Simulation summary

* amorphous Ga-Zn oxide (Ga:Zn = 1:1), Zn atom (bonded to 4 O; 3.92 Å from the defect) at interstitial H (charge -1; as H on metal; nearest metals Zn at 1.6 Å, Zn at 1.8 Å, Ga at 2.9 Å, Zn at 3.2 Å and Zn at 3.3 Å): DFT-r2SCAN (remark: such values missed their lab check; a learned potential made the glass; usually not the lowest form at this charge) ⁶⁷Zn quadrupolar coupling constant C_Q 16.3 MHz, electric-field-gradient (EFG) asymmetry η 0.28
* amorphous Ga-Zn-O with Ga:Zn = 1:2, Zn atom (bonded to 4 O; 3.29 Å from the defect) at interstitial H (charge -1; as H on metal; nearest metals Zn at 1.6 Å, Zn at 2.0 Å, Zn at 2.7 Å, Zn at 2.9 Å and Zn at 3.0 Å): HSE06 on r²SCAN geometries (remark: such values missed their lab check; a learned potential made the glass; usually not the lowest form at this charge; includes a lasting rearrangement of the glass) ⁶⁷Zn quadrupolar coupling constant C_Q 22.6 MHz
* amorphous In-Ga-Zn-O (In:Ga:Zn = 5:1:6), Zn atom (bonded to 4 O and 1 H; to 4 O without the defect; 2.17 Å from the defect) at an O vacancy with one H 2.4 Å away (charge -1; as H on metal; the missing O was bonded to 1 In and 2 Zn; the metals nearest to the vacant site are Zn at 1.5 Å, Zn at 1.6 Å, In at 2.4 Å, Zn at 2.8 Å and Zn at 2.9 Å): HSE06 on r²SCAN geometries (remark: such values missed their lab check; a learned potential made the glass; it may ionize in a larger cell; metals trap two of the electrons, and in HSE06 such forms are almost never as stable as charge +1) ⁶⁷Zn quadrupolar coupling constant C_Q 20.1 MHz
* amorphous In-Ga-Zn-O (In:Ga:Zn = 2:1:3), Zn atom (bonded to 4 O at 1.90 to 2.05 Å), defect-free, quenched sample 7: r²SCAN with semicore states (remark: such values missed their lab check; a learned potential made the glass) ⁶⁷Zn quadrupolar coupling constant C_Q -19.8 MHz